Computed values

Calculations on P on Ge's site next to P on Si's site in zinc-blende SiGe (F-43m) (an ordered alloy, charge 0, C3v symmetry) with DFT (r2SCAN) yield a mean P–Si distance (3 Si neighbours) at the defect P nearest Si, 64-site cell, 1 k-point of 2.261 angstrom, a mean P–Ge distance (3 Ge neighbours) at the defect P nearest Ge, 64-site cell, 1 k-point of 2.354 angstrom and a net spin magnetic moment of 0 μ_B. Calculations on a complex of a phosphorus substitutional on carbon and a carbon-site vacancy in 4H-SiC (4H polytype, charge state +1, point group Cs) with HSE06 at r2SCAN's lattice yield an average distance between the defect P atom and 3 neighboring Si atoms of 2.173 angstrom.